Crystal; Symmetry; Method; E_f [eV atom⁻¹]
MgZn3Te4; P3m1; PET-OMat-S (machine-learned potential); -0.56